DFT results

Task: estimate the r2SCAN-D4/SMD//B3LYP-D4 with 12 explicit outer waters result for [Ba(H2O)9]²⁺ + C4H4O6²⁻ = [Ba(C4H4O6)(H2O)6] + 3 H2O (aqueous) (ligand, in any protonation state: L-tartrate) (remark: the same calculation in ωB97M-V/SMD missed its lab check; the method's mean absolute error on like measurements is 2.9 log units).
Answer: log10 of the binding constant at 25 °C 5.1

Task: estimate the HSE06 on r2SCAN geometries result for a Ga atom (bonded to 4 O; 2.32 Å from the defect) at interstitial H (charge +1; as a hydroxyl; nearest metals Ga at 2.3 Å, Ga at 2.5 Å, In at 2.8 Å, Ga at 2.8 Å and In at 3.3 Å) in amorphous In-Ga-O with In:Ga = 1:5 (remark: such values missed their lab check; a learned potential made the glass; includes a lasting rearrangement of the glass).
Answer: quadrupole coupling C_Q of ⁷¹Ga -16.8 MHz

Q: What does r²SCAN give for Zn migration by the vacancy mechanism in MoP in P-6m2 (on P's site, paired with a vacancy of P) (remark: not checked against measurements)?
A: The solute-vacancy binding energy (positive if they attract) is -0.01 eV.

Task: estimate the PBEsol ΔSCF on r2SCAN+rVV10 geometries result for a surface Al atom (bonded to F and 3 N; 1.7 Å below the adsorbate-free surface's top heavy atom; one of 2 alike) beside intact adsorbed TiCl4 on AlN(0001), with three F for every four top Al atoms (coverage 1.00 per nm²) (remark: its lab check passed, but had no case like this; the slab has an unscreened polarization field; the slab's own field lowers the top's lines by roughly 0.55 eV against the substrate's; a bond of the surface opens).
Answer: core-level Al 2p3/2 binding-energy shift (relative to the substrate's own line) -0.31 eV

Q: What does LC-ωPBE give for a Si dangling bond (backed by three C) near the interface of Al2O3 on 4H-SiC(0001) (0.8 Å into the 4H-SiC from interface 1, the Si face, (0001), of 4H-SiC against Al2O3, total charge 0, reaction: Si• + NH3 → Si-NH2 + H) (remark: one path at one site in one model; an end point may not be fully relaxed; the climb out of an intermediate well exceeds this barrier; more than one step, with one saddle converged; not checked against measurements)?
A: The reverse barrier is 1.45 eV.

Q: What does ωB97X-D3(BJ) give for the exit-channel complex of the gas-phase Hf(CH3O)4 + O → Hf(CH3O)3(HCHO) + OH abstraction (on the triplet surface)?
A: The C-H distance (bond that the reaction breaks) is 4.36 Å, the C-H Mayer bond order (bond that the reaction breaks) is 0.00, the O-H distance (bond that the reaction forms) is 0.96 Å and the O-H Mayer bond order (bond that the reaction forms) is 0.96.

Q: What does LAK on r2SCAN geometries give for a Zn atom (bonded to 4 O; 2.44 Å from the defect) at interstitial H (charge +1; as a hydroxyl; nearest metals Zn at 2.4 Å, Zn at 2.4 Å, Zn at 2.6 Å, Ga at 2.7 Å and Zn at 2.7 Å) in amorphous Ga-Zn oxide (Ga:Zn = 1:1) (remark: such values missed their lab check; a learned potential made the glass; includes a lasting rearrangement of the glass)?
A: The quadrupole coupling C_Q of ⁶⁷Zn is 16.7 MHz.

Task: estimate the HISS result for interstitial O near the interface of Al2O3 on Al0.25Ga0.75N(0001) (3.8 Å into the amorphous Al2O3 from interface 1, the Ga face, (0001), of Al0.25Ga0.75N against Al2O3, bonded to 2 Al + 1 O at charge 0, bonded to 3 Al at charge -2) (remark: one site in one model; shallow levels aren't counted).
Answer: stable charge with the Fermi level at the VBM of Al0.25Ga0.75N 0.00 e and stable charge with the Fermi level at the CBM of Al0.25Ga0.75N -2 e

Q: What does HSE06 give for La on Hf's site next to a vacancy of O in HfSiO4 in I41/amd (charge 0, spin 1/2, about Cs symmetry, nucleus: La with 7 O at 2.30 to 2.46 Å, part of the defect, 3.57 Å from the atom with the most spin) (remark: this charge is never the stable one; the isotropic part lacks core polarization)?
A: The principal ¹³⁹La hyperfine value (smallest in size) is 85.7 MHz, the principal ¹³⁹La hyperfine value (middle in size) is 87.3 MHz and the principal ¹³⁹La hyperfine value (largest in size) is 172 MHz.

Task: estimate the r²SCAN result for a nearest-neighbor Al(Si)–Al(Si) pair in Si2N2O in Cmc21, No. 36 (charge 0, C1 symmetry, local vibrational mode: the 2nd highest of 2, mainly a stretch of N-Al, in a phonon gap) (remark: may lie within the host's longitudinal optical band).
Answer: share of the mode's kinetic energy (on an N 1.86 Å from the defect's Al) 0.68, share of the mode's kinetic energy (on the defect's Al) 0.11 and share of the mode's kinetic energy (on a nearby Al) 0.10

Task: estimate the r2SCAN+rVV10 on rescaled r2SCAN geometries result for S trapped at a vacancy of Ti in Ti2N in P42/mnm (S next to 5 Ti and 4 N, including the vacancy's formation, S taken from H2S with release of H2, removed Ti referred to the pure element) (remark: not checked against measurements).
Answer: solution energy (without zero-point energy) 2.42 eV and solution energy (with zero-point energy from r2SCAN) 2.35 eV

Task: estimate the optB88-vdW//rev-vdW-DF2 result for the SiCl2* → SiCl* + Cl* elementary reaction on Si-terminated Mo3Si ((110) facet) with an Cl precoverage of 4.4 per nm² (lateral cell area: 1.35 nm²) (remark: the same calculation in rev-vdW-DF2 missed its lab check on clean surfaces' barriers).
Answer: activation barrier from the adsorbed reactant 0.49 eV, reverse activation barrier from the separately adsorbed products 0.53 eV and energy of the transition state less that on the clean surface, both relative to the gas -0.13 eV

Q: What does PBEsol on rescaled r2SCAN geometries give for cleavage on the (0001) plane of GeTe in R3m (polar rhombohedral structure, cut between atomic planes 2.24 Å apart, with Ge outermost on one side and Te on the other) (remark: not checked against measurements)?
A: The peak traction (in rigid separation, estimated at r2SCAN's peak opening) is 4.32 GPa.

Task: estimate the PBEsol on r2SCAN geometries result for dissolved Ga in IrSi in Pnma (rich limits set by the pure elements or spontaneous vacancies, ignoring other compounds) (remark: the same calculation in r2SCAN missed its lab check).
Answer: equilibrium activation energy of diffusion by Si vacancies, from its most stable site (Ir-rich) 3.23 eV and equilibrium activation energy of diffusion by Si vacancies, from its most stable site (Si-rich) 5.79 eV

Q: What does r²SCAN give for an O atom (bonded to 1 In and 3 Zn; 3.33 Å from the defect) at an O vacancy with one H 3.3 Å away (charge -1; as H on metal; the missing O was bonded to 2 In and 2 Zn; the metals nearest to the vacant site are In at 1.6 Å, Zn at 1.8 Å, Zn at 2.0 Å, Zn at 2.3 Å and Zn at 3.6 Å) in amorphous multicomponent oxide with In, Ga and Zn cations in a mole ratio of 5:1:6 (remark: such values missed their lab check; a learned potential made the glass; it may ionize in a larger cell; metals trap two of the electrons, and in HSE06 such forms are almost never as stable as charge +1)?
A: The quadrupole coupling C_Q of ¹⁷O is -2.59 MHz and the field-gradient asymmetry η is 0.26.

Task: estimate the ωB97X-D3(BJ) result for the gas-phase insertion GeCl4 + GeH2 → GeH2ClGeCl3.
Answer: Hirshfeld charge on the less positive Ge at the reaction site in the product 0.29 e and Hirshfeld charge on the more positive Ge at the reaction site in the product 0.32 e